DFT results

gaseous Cr(CO)4(PF3)⁺, doublet, cation of: tetracarbonyl(trifluorophosphine)chromium / ωB97X-D3(BJ) (remark: a ground state's spin is unsure) / maximum bond angle θ(C-Cr-P): 178 °